PBEsol gives the (11-20) MgCdSeTe surface in R3m (6.6 Å film) a valence band maximum below the vacuum level of 5.55 eV.